1. AlNi6Cu (P4/mmm): r2SCAN meta-GGA cell parameter a 3.510 Å, c 7.042 Å, calculated density 8.474 g/cc, mean nearest-neighbour (NN) spacing 2.479 Å, mean interatomic distance between aluminum and its 12 nearest neighbouring atoms 2.489 Å
2. TaW$_2$Mo$_4$ (Cm): GGA-PBEsol average volume per atom 15.7 A^3/atom
3. cubic perovskite BaMoO3 (Pm-3m), Si substituting for Mo, 1 in 8: rev-vdW-DF2 (remark: doubtful) energy of substitution -0.20 eV
4. In$_2$AlN$_3$ (P-3m1), (10-10) face, t$_{film}$ = 8.2 Å: r²SCAN+D3(BJ)-ATM E$_{vac}$ − E$_F$ 5.11 eV
5. PdSnS$_4$ (P2/m), sheet, 2-layer: DFT-LDA ionisation energy 6.40 eV
6. Ba$_8$IrO$_2$ (P-1), neutral barium vacancy defect (Vac$_\text{Ba}$) (9-fold site), 33-atom supercell: r²SCAN+D3(BJ)-ATM (remark: doubtful: the average over energy may be far from the value at the Fermi level itself, and can even change the other way) electronic DOS in a window of about ±0.4 eV centered on the Fermi energy 0.826 states/eV per atom
7. Ru$_6$RhAl$_7$ (P4/mmm), nickel replacing ruthenium (Ni$_\text{Ru}$) (site 3 of 3), Ni doping level: 16.7%: GGA-PBEsol electronic DOS in a window of about ±0.4 eV centered on the Fermi energy 0.608 states/eV per atom
8. Zr$_2$NbSe$_6$ (C2/m): HSE06+D3(BJ) electronic DOS in a window of about ±0.2 eV centered on the Fermi energy 0.271 states/eV per atom
9. Ag$_4$Cd$_2$SnPbTe$_8$ (Amm2): SevenNet-l3i5 (machine-learned potential) average volume per atom 35.7 A^3/atom
10. GdScO$_3$ (P2$_1$/m), (010) face, t$_{film}$ = 7.7 Å: GGA-PBEsol mean nearest-neighbour (NN) spacing 2.045 Å, separation of the film's two opposite outermost atomic planes 5.967 Å, shortest interatomic distance 1.965 Å
11. LaCuAlSi2 (I-4m2): PET-OMat-S (machine-learned potential) bulk modulus 94 GPa
12. r-TiAl$_2$, nickel replacing aluminum (Ni$_\text{Al}$) (next to 8 Al and 4 Ti), 1/16 substitution: SOGGA electronic DOS in a window of about ±0.4 eV centered on the Fermi energy 0.495 states/eV per atom
13. LaNi$_4$Si (Cmmm), hafnium replacing lanthanum (Hf$_\text{La}$), 1/6 substitution: BEEF-vdW (remark: doubtful: it includes the strain energy of another functional's geometry) energy of substitution 0.29 eV
14. TiNiGe (P31m): r2SCAN meta-GGA cell parameter a 6.207 Å, c 3.695 Å
15. epsilon-TaN (P-62m), chromium replacing tantalum (Cr$_\text{Ta}$) (6-fold site), Cr doping level: 11.1%: HSE06 hybrid DFT (remark: doubtful: the cells may differ in a second way, such as a distortion that only some of them made, so their differences needn't come from the stated change) net spin magnetic moment per cell 2.101 μ_B, largest local spin magnetic moment μ$_{spin}$ 2.357 μ_B
16. Co$_2$Pd$_3$Ni$_2$ (R3m): SevenNet-l3i5 (machine-learned potential) minimum optical phonon frequency ω$_{min}$ at the Γ point (imaginary modes negative) 46.39 cm⁻¹